First-principles data

Q: What does r2SCAN meta-GGA give for orthorhombic Ti3CoIr2GaAl2 in Amm2, orthorhombic?
A: The per-atom electron population of the occupied Ti(3d) states is 2.8, the occupied Ti 3d band center relative to the Fermi level is -2.16 eV, the per-atom electron population of the occupied Co(3d) states is 8.0, the occupied Co 3d band center relative to the Fermi level is -1.79 eV, the per-atom electron population of the occupied Ir(5d) states is 8.0 and the occupied Ir 5d band center relative to the Fermi level is -3.32 eV.

Task: estimate the r2SCAN meta-GGA result for tetragonal Pd5SnBi in P4/mmm, tetragonal.
Answer: average QTAIM atomic volume of Pd 17.6 Å^3, average QTAIM atomic volume of Sn 15.6 Å^3 and average QTAIM atomic volume of Bi 22.6 Å^3

Task: estimate the r²SCAN+rVV10 result for orthorhombic K2LiPbBr5 in Cmc21, orthorhombic.
Answer: volume per atom 31.1 Å3/atom

Task: estimate the r2SCAN meta-GGA result for cubic YRhGa3 in Pm-3m, cubic.
Answer: per-atom electron population of the occupied Y(4d) states 2.3, occupied Y 4d band center relative to the Fermi level -2.77 eV, per-atom electron population of the occupied Rh(4d) states 8.3, occupied Rh 4d band center relative to the Fermi level -2.80 eV, per-atom electron population of the occupied Ga(4s) states 1.1 and occupied Ga 4s band center relative to the Fermi level -6.75 eV

Task: estimate the r2SCAN meta-GGA result for orthorhombic TiTa2Ir3 in Cmmm, orthorhombic.
Answer: per-atom electron population of the occupied Ti(3d) states 2.8, occupied Ti 3d band center relative to the Fermi level -2.73 eV, per-atom electron population of the occupied Ta(5d) states 3.9, occupied Ta 5d band center relative to the Fermi level -3.11 eV, per-atom electron population of the occupied Ir(5d) states 7.9 and occupied Ir 5d band center relative to the Fermi level -3.59 eV

Task: estimate the r2SCAN meta-GGA result for ZrPt6Ga in P4/mmm.
Answer: average Zr Bader charge 1.96 e, average Pt Bader charge -0.49 e and average Ga Bader charge 0.95 e

Q: What does r2SCAN meta-GGA give for Ca4Sn3GeN8 in R-3m?
A: The main component Vzz of the EFG tensor at Sn is 2.13 ×10²¹ V/m², the electric field gradient asymmetry η at the tin nucleus is 0.09, the main component Vzz of the EFG tensor at Ge is 1.15 ×10²¹ V/m², the electric field gradient asymmetry η at the germanium nucleus is 0.00, the magnitude of the Ge quadrupole coupling constant is 5.45 MHz and the Ge NQR frequency ν_NQR (highest line) is 0.908 MHz.

Q: What does r2SCAN meta-GGA give for SrBiCuS3 in Pnma?
A: The me* is 0.88 m_0.

Task: estimate the r2SCAN meta-GGA result for tetragonal Ir4Pt in I4/m, tetragonal.
Answer: interband ε2 at 0.5 eV 227, interband ε2 at 0.75 eV 99, interband ε2 at 1 eV 55, interband ε2 at 1.25 eV 43, interband ε2 at 1.5 eV 39 and interband ε2 at 2 eV 32

Task: estimate the r2SCAN meta-GGA result for tetragonal Ti5WPd4 in P4/mmm, tetragonal.
Answer: electronic density of states N(EF) with SO coupling 0.90 per eV per atom

Q: What does HSE06 hybrid DFT give for rhombohedral Pd3Te2 in R32, rhombohedral?
A: The theoretical band-gap energy is 0.00 eV.

Task: estimate the r²SCAN shifted to the HSE06 gap result for orthorhombic LaBi3O4Cl4 in Amm2, orthorhombic.
Answer: refractive index in the long-wavelength limit 2.23, ε_inf 4.98, real refractive index (589 nm) 2.30, optical birefringence (λ → ∞) 0.130, Δn at 589 nm 0.143 and V-number 23